Mg3Ag4In (P4/mmm) by r²SCAN -> density of states at the Fermi level 0.23 per eV per atom